Calculated properties

## Ba2 O5 Y2 [C2/m, No. 12]
r²SCAN results
rms displacement along one axis at 298 K (Ba): 0.084 Å
rms displacement along one axis at 298 K (Y): 0.071 Å
rms displacement along one axis at 298 K (O): 0.091 Å

## C3 Mg2 [Pnnm, No. 58]
r²SCAN results
rms displacement along one axis at 298 K (Mg): 0.084 Å
rms displacement along one axis at 298 K (C): 0.080 Å

## Au3 Bi4 Y3 [I-43d, No. 220]
r²SCAN+rVV10 results
rms displacement along one axis at 298 K (Y): 0.099 Å
rms displacement along one axis at 298 K (Au): 0.102 Å
rms displacement along one axis at 298 K (Bi): 0.089 Å

## Cl6 Mg1 Zr1 [P-31c, No. 163]
r²SCAN+rVV10 results
rms displacement along one axis at 298 K (Mg): 0.149 Å
rms displacement along one axis at 298 K (Zr): 0.136 Å
rms displacement along one axis at 298 K (Cl): 0.156 Å

## Ba1 Ca1 Ge1 [Pnma, No. 62]
r²SCAN results
rms displacement along one axis at 298 K (Ba): 0.128 Å
rms displacement along one axis at 298 K (Ca): 0.115 Å
rms displacement along one axis at 298 K (Ge): 0.111 Å

## Ba2 Ca2 O1 Sb2 [I4/mmm, No. 139]
r²SCAN+rVV10 results
rms displacement along one axis at 298 K (Ba): 0.101 Å
rms displacement along one axis at 298 K (Ca): 0.097 Å
rms displacement along one axis at 298 K (Sb): 0.092 Å
rms displacement along one axis at 298 K (O): 0.104 Å

## Heusler Ru2TiSn [Fm-3m, No. 225]
r²SCAN results
rms displacement along one axis at 298 K (Ru): 0.055 Å
rms displacement along one axis at 298 K (Ti): 0.062 Å
rms displacement along one axis at 298 K (Sn): 0.056 Å

## Sr2Mg(BO3)2 [C2/m]
r²SCAN results
rms displacement along one axis at 298 K (Sr): 0.080 Å
rms displacement along one axis at 298 K (Mg): 0.075 Å
rms displacement along one axis at 298 K (B): 0.072 Å
rms displacement along one axis at 298 K (O): 0.087 Å